Simulation summary

r2SCAN+rVV10 and r2SCAN run on LaMg3Bi3 in R-3 finished: frequency ω of the strongest infrared-active mode = 203 cm^-1, integrated IR intensity (strongest peak) = 924 km/mol, IR intensity summed over all modes = 2073 km/mol, ωLO,max = 241 cm^-1
r2SCAN meta-GGA run on theta-CuAl2 in I4/mcm finished: average linear CTE at 1000 K = 16.1 10⁻⁶/K
r2SCAN+U+rVV10 run on Sr2CrO3Br in P4/nmm, no. 129, calculated at 300 K finished: phonon thermal conductivity (κph) = 4.3 W m-1 K-1, phonon thermal conductivity of the isotopically pure crystal = 4.3 W m-1 K-1, κL at 100 nm grain size = 3.1 W m-1 K-1, lattice thermal diffusivity = 2.0 mm²/s, CV per unit volume = 2.14 MJ/(m³ K), heat-capacity-weighted anharmonic phonon linewidth as a percentage of frequency = 2.2
r2SCAN+rVV10 run on Ba4Ga4SnSe12 in P-42_1c, no. 114 finished: average on-site force constant of Ba = 57 N/m, average on-site force constant of Ga = 162 N/m, average on-site force constant of Sn = 201 N/m, average on-site force constant of Se = 107 N/m